CsK₂I₂Br (space group Cmmm) | HSE | mixing energy relative to CsK₂Br₃ and CsK₂I₃ in the I4/mmm structure: 17.48 meV/atom